DFT results

c-BN, Mg–Mg complex (Mg_B–Mg_B), charge-state-specific ground-state geometry; HSE06 (remark: the pair may not be bound; not checked against measurements); relaxation volume (charge state -2, electron reservoir at the VBM): 20.8 Å^3; V_rel (q = -2, EF = CBM): 19.7 Å^3; (dE_f/dε_∥)_min over orientations, (001) biaxial strain, tension positive, q = -2, EF = E_VBM: -851 meV/%; maximum dE_f/dε over defect orientations for biaxial tensile strain in the (001) plane, q = -2, EF at the VBM: -752 meV/%; lowest slope of formation energy vs. tensile strain among defect orientations, uniaxial stress along [110], charge -2, Fermi level at the valence band maximum: -431 meV/%; maximum strain derivative of the defect formation energy over orientations, uniaxial tension along [110], charge state -2, Fermi level at the VBM: -327 meV/%
amorphous In-Ga oxide (In:Ga = 1:5), hydroxyl's O at interstitial H (charge +1); HSE06 ΔSCF on r²SCAN geometries (remark: a learned potential made the glass; without the cell's charged background, about 0.2 eV higher per unit of positive charge; some sites include a lasting rearrangement of the glass); O 1s core-level binding energy shift relative to the O average in the defect-free film, averaged over the 4 sites bonded to 1 In and 2 Ga: 1.43 eV
the reaction HCOOH* → HCO* + OH* on Ru(0001) precovered with 5.9 CH3 per nm², 1.02 nm² cell; r²SCAN+rVV10//rev-vdW-DF2 (remark: the same calculation in rev-vdW-DF2 missed its lab check on clean surfaces' barriers; any barrier to entering the layer is left out); energy of the activated complex relative to the reactant in the gas phase: -0.53 eV
amorphous ternary oxide containing indium and zinc in a mole ratio of 2 to 1, In atom (bonded to 4 O and 1 H; to 5 O without the defect; 1.85 Å from the defect) at interstitial H (charge -1; as H on metal; nearest metals Zn at 1.7 Å, In at 1.9 Å, Zn at 2.8 Å, Zn at 3.0 Å and Zn at 3.4 Å); HSE06 on r²SCAN geometries (remark: such values missed their lab check, which had only other elements; a learned potential made the glass; usually not the lowest form at this charge; includes a lasting rearrangement of the glass); ¹¹⁵In nuclear quadrupole coupling constant (C_Q): 208 MHz
amorphous In-Ga oxide (In:Ga = 3:1), O atom (bonded to 3 In and 1 Ga; 3.09 Å from the defect) at an O vacancy (charge 0; the missing O was bonded to 2 In and 2 Ga; nearest metals Ga at 1.7 Å, In at 2.3 Å, Ga at 2.4 Å, In at 2.5 Å and Ga at 3.5 Å); r2SCAN (remark: not checked against measurements; a learned potential made the glass; the structure isn't a minimum in HSE06; it may ionize in a larger cell; with the core hole its sign may differ); initial-state contribution to the O 1s binding energy shift from the average over O atoms in the defect-free film: 0.60 eV; ΔEB(O 1s, initial state) with respect to the same site in the defect-free cell: 0.24 eV
solid Ca(C11H21N2)2 (C11H21N2 has SMILES CC(=CC(C)=NC(C)C)[N-]C(C)C), molecular crystal, space group C2/c, 6 formula units per primitive cell; rev-vdW-DF2 (remark: this method missed its lab check on differences between like compounds; this functional's sublimation energies depend on the pseudopotentials); electronic sublimation energy (no vibrational corrections): 148.7 kJ/mol; molar enthalpy of sublimation at T = 298 K, taken as the electronic sublimation energy minus 2RT: 143.7 kJ/mol; E_coh (relative to isolated molecules at the in-crystal geometry): 153.2 kJ/mol; ΔE_intra (crystal conformation → relaxed gas-phase conformation): -4.5 kJ/mol
Al on Hf's site in a stack of monoclinic HfO₂(010) between TiN(001) electrodes with 7.5 more O per nm², N = 9.4×10¹³ cm⁻², m-HfO₂ site coordinated to 7 O, 5.8 Å from the electrode's outermost plane at interface 1; LAK (remark: one site in one model); charge state at the electrode Fermi level: -1 e; Bader electrons gained by the electrode from the defect: -0.35; net Bader charge of the Al atom: 2.60 e
bare (101̄0)-oriented AlN surface, ordered monolayer of the thiol C6H5F9S (R-SH → RS* + H*, R = 1H,1H,2H,2H-perfluorohexyl, H* on a surface anion), 2.59 molecules/nm², 2 per cell; r²SCAN+rVV10 on rev-vdW-DF2 geometries (remark: this kind of calculation missed its lab check; such changes were mostly too negative); change in work function after coating, taken as the vacuum-level step with band bending neglected: 0.15 eV